Calculated properties

When the (V_Si + O_i) complex in 4H-carborundum (P63mc, #186) (k-type Si site, M = 1 μB (q = -1), M = 0 μB (q = -2), metastable structure at q = -1) is calculated with DD-r2SCAN (remark: the same atoms are lower as another defect), the mass-weighted displacement ΔQ between the charge states (-1/-2) is 0.78 amu^½ Å and the largest displacement of an atom between the charge states (-1/-2) is 0.07 Å.

We ran HISS on the (F_O + Sn_Si) complex in low quartz (silicon(IV) oxide) (total magnetic moment 1 μB for q = 0 and 0 μB for q = -1, metastable configuration at q = -1) (remark: it has rearranged away from the named sites) and found that its mass-weighted displacement ΔQ between the charge states (0/-1) is 5.39 amu^½ Å and its largest displacement of an atom between the charge states (0/-1) is 0.46 Å.

When O_As defect near the interface between Al2O3 and As-terminated In0.5Ga0.5As(001) (9.4 Å into the In0.5Ga0.5As from interface 2, the lower As-terminated (001) face of In0.5Ga0.5As against Al2O3, at a site bonded to 2 Ga + 2 In) is calculated with DFT-HSE06 (remark: one site in one model; one charge is only metastable; this method missed its lab check; includes rebonding), the mass-weighted displacement ΔQ between the charge states (+1/-1) is 15.0 amu^½ Å.

When the (S_N + V_N) complex in GaN (gallium mononitride) (net magnetization 0 μB (q = +2), 1 μB (q = +1)) is calculated with DFT-HSE06 (remark: the pair isn't bound at some charges), the mass-weighted displacement ΔQ between the charge states (+2/+1) is 3.14 amu^½ Å and the largest displacement of an atom between the charge states (+2/+1) is 0.22 Å.

When the (Ga_In + V_In) complex in cubic diindium trioxide (6-fold O-coordinated In site (mean distance 2.19 Å) and 6-fold O-coordinated In site (mean distance 2.19 Å), total magnetic moment 1 μB for q = 0 and 0 μB for q = -1) is calculated with DD-r2SCAN, the mass-weighted displacement ΔQ between the charge states (0/-1) is 3.34 amu^½ Å and the largest displacement of an atom between the charge states (0/-1) is 0.14 Å.

When O on Sb's site in zinc-blende GaSb (F-43m) (net spin 1 μB at charge 0 and 0 μB at charge -1, in a metastable form at charge -1) is calculated with DD-r2SCAN (remark: one charge is never the lowest (negative U)), the mass-weighted displacement ΔQ between the charge states (0/-1) is 4.64 amu^½ Å and the largest displacement of an atom between the charge states (0/-1) is 0.46 Å.

We ran DFT-HSE06 on Pt_Sn in rutile tin(IV) oxide (P42/mnm, #136) (net magnetization 1 μB (q = +1), 0 μB (q = 0)) and found that its mass-weighted displacement ΔQ between the charge states (+1/0) is 1.21 amu^½ Å and its largest displacement of an atom between the charge states (+1/0) is 0.07 Å.

We ran DD-r2SCAN on interstitial Ni in monoclinic HfO2 (P21/c) (net spin 0 μB at charge +2 and 1 μB at charge +1) and found that its mass-weighted displacement ΔQ between the charge states (+2/+1) is 2.14 amu^½ Å and its largest displacement of an atom between the charge states (+2/+1) is 0.14 Å.

When interstitial hydrogen near the interface between amorphous ZrO2 and the underlying amorphous Al2O3 (1.9 Å from interface 2 in a-ZrO2, bonded to 1 O for q = +1 and to 2 Zr for q = -1) is calculated with DFT-HSE06 (remark: one site in one model; this method missed its lab check; includes rebonding), the mass-weighted displacement ΔQ between the charge states (+1/-1) is 9.2 amu^½ Å.

When the (Al_Si + Si_N) complex in β-trisilicon tetranitride (3-fold Si-coordinated N site, mean distance 1.73 Å, total magnetic moment 1 μB for q = +1 and 0 μB for q = 0) is calculated with HISS (remark: one charge is never the lowest (negative U); the pair isn't bound at some charges), the mass-weighted displacement ΔQ between the charge states (+1/0) is 1.77 amu^½ Å and the largest displacement of an atom between the charge states (+1/0) is 0.25 Å.

When the (As_Si + Si_i) complex in Si (elemental silicon) (total magnetic moment 1 μB for q = +2 and 0 μB for q = +1, metastable configuration at q = +1) is calculated with HISS (remark: one charge is never the lowest (negative U); it has rearranged away from the named sites; the pair isn't bound at some charges), the mass-weighted displacement ΔQ between the charge states (+2/+1) is 2.70 amu^½ Å and the largest displacement of an atom between the charge states (+2/+1) is 0.48 Å.

We ran DFT-r2SCAN on Co on Hf's site in HfSiO4 (I41/amd) (net spin 5 μB at charge 0 and 4 μB at charge -1) and found that its mass-weighted displacement ΔQ between the charge states (0/-1) is 2.32 amu^½ Å and its largest displacement of an atom between the charge states (0/-1) is 0.22 Å.